Calculated properties

DFT-HSE06 predicts that C13H16FN5O2S2 (space group P-1) has a calculated least direct gap of 4.15 eV and a calculated band gap with spin-orbit coupling of 4.15 eV.

DFT-r2SCAN predicts that La2Ni9Al16 (space group Immm) has a unscreened plasma energy of free electrons of 4.02 eV, a least unscreened plasma energy over polarisations of 2.36 eV, a lowest plasmon of 15.67 eV, a sunlight absorbed by an opaque piece of 41 %, a daylight through a 10 nm film of 25 % and a width of hyperbolic range of 0.00 eV.

DFT-r2SCAN gives B3Fe7 (space group P63mc) a states at the Fermi level of 0.36 per eV per atom.

DFT-r2SCAN gives S5SiY2 (space group P21/c) an electron mass (along b) of 1.0 m_e, an electron mass (at 10° from a) of 1.3 m_e and an electron mass (at 10° from the normal to the ab plane) of 1.9 m_e.

DFT-r2SCAN predicts that CuSc5 (space group C2/m) has an elastic constant (C11) of 114 GPa, an elastic constant (C12) of 36.8 GPa, an elastic constant (C13) of 32.7 GPa, an elastic constant (C22) of 116 GPa, an elastic constant (C23) of 41.7 GPa and an elastic constant (C33) of 97.8 GPa.

DFT-r2SCAN predicts that As2HfV2Zr (space group I4mm) has an electrons per atom (filled shells, Hf 5d) of 3.3, a band centre from the Fermi level (filled shells, Hf 5d) of -2.89 eV, an electrons per atom (filled shells, Zr 4d) of 3.3, a band centre from the Fermi level (filled shells, Zr 4d) of -2.73 eV, an electrons per atom (filled shells, V 3d) of 4.0 and a band centre from the Fermi level (filled shells, V 3d) of -1.95 eV.

r²SCAN shifted to the HSE06 gap + spin-orbit coupling predicts that AuO8P2Pa (space group C2/m) has a refractive index at 589 nm (along b) of 1.73, a refractive index at 589 nm (at 22° from a) of 1.75 and a refractive index at 589 nm (at 37° from c) of 1.80.

r²SCAN+rVV10 predicts that CsMnP (space group P4/nmm) has a gap slope with pressure of -131 meV/GPa, a calculated gap slope with log volume of 3.01 eV, a calculated least direct gap slope with log volume of 3.01 eV, a log moment slope with log volume of 0.15 and a hydrostatic bulk modulus of 23.0 GPa.

r²SCAN shifted to the HSE06 gap gives CsN2Pa (space group R-3m) a calculated onset above band gap of 0.41 eV, an onset of direct absorption at 10 per μm of 3.53 eV, a direct absorption at 589 nm of 0.00 per μm and an efficiency of an ideal solar cell 0.5 μm thick by direct absorption of 7.7 %.

DFT-r2SCAN gives SrRh2Sb2 (space group C2/m) an elastic constant (C44) of 16.5 GPa, an elastic constant (C55) of 41.9 GPa, an elastic constant (C66) of 44.8 GPa, an elastic constant (C15) of 6.4 GPa, an elastic constant (C25) of -2.4 GPa and an elastic constant (C35) of -0.7 GPa.

r²SCAN+rVV10 predicts that C5H4CaN2O5 (space group P21/c) has a calculated band gap of 2.95 eV.

DFT-r2SCAN gives titanium dioxide-II a mean Bader charge (Ti) of 2.37 e and a mean Bader charge (O) of -1.18 e.

r²SCAN+rVV10 predicts that AuBi3Sr (space group Pmn21) has a unscreened plasma energy of free electrons of 3.35 eV, a least unscreened plasma energy over polarisations of 3.03 eV, a lowest plasmon of 11.77 eV, a plasmonic quality −ε1/ε2 at 633 nm of 0.01, a sunlight absorbed by an opaque piece of 43 % and a daylight through a 10 nm film of 23 %.

DFT-r2SCAN predicts that Au2Pd2Ti (space group C2/m) has a formation energy of -0.47 eV per atom.

DFT-r2SCAN predicts that B2 IrY has a plasma frequency of 3.70 eV, a rms Fermi velocity of 6.53 ×10⁵ m/s and a resistivity times mean free path of 27.8 ×10⁻¹⁶ Ω m².

DFT-r2SCAN gives Mg2Cu9In (space group R-3m) a volume of 13.9 Å³ per atom.